MnP-type PdGe [Pnma], (111) surface by r2SCAN+rVV10 => surface energy 1.4 J/m2
ordered AgIn₀.₅Ga₀.₅Te₂ [I-4] by strained cells' stresses (r2SCAN+rVV10) => longitudinal modulus, as AMSET was given it 67 GPa